amorphous Ga-Zn mixed oxide with a molar Ga-to-Zn ratio of 1:5, Zn atom (bonded to 4 O; 3.33 Å from the defect) at an O vacancy (charge +2; the missing O was bonded to 4 Zn; nearest metals Zn at 2.3 Å, Zn at 2.4 Å, Zn at 2.6 Å, Zn at 3.3 Å and Zn at 3.4 Å) | LAK on r2SCAN geometries (remark: such values missed their lab check; a learned potential made the glass; the sign means little, as η is near 1) | quadrupole coupling C_Q of ⁶⁷Zn: 18.4 MHz